cubic Mg3O4V (#221), neutral O vacancy (next to 6 Mg), 32-atom cell, chemical potentials of the pure elements
functional: r2SCAN
formation energy: 7.44 eV